Simulation summary

1. antiparallel bilayer of Bi2Se3 in AbCaB BaCbA stacking, sites lettered from the bottom, anions in capitals: optB86b-vdW (remark: not checked against measurements; sensitive to the choice of valence shells) energy relative to AbCaB CbAcB stacking 126.23 meV per unit cell, vertical distance between the nearest atomic planes of adjacent layers 3.625 Å
2. an antiparallel bilayer of Bi2SeTe2 midway between AbCaB CbAcB and AbCaB AcBaC stacking, sites lettered from the bottom, anions in capitals: rev-vdW-DF2 (remark: not checked against measurements; sensitive to the choice of valence shells) energy relative to AbCaB CbAcB stacking 30.76 meV per unit cell, vertical distance between the nearest atomic planes of adjacent layers 3.162 Å